Simulation summary

At the optB88-vdW//rev-vdW-DF2 level, Al(N(CH3)3) adsorbed on Ru(0001) (remark: the same calculation in rev-vdW-DF2 missed its lab check) shows a formation energy (against Al(s), CH4(g), NH3(g) and H2(g)) of 0.09 eV.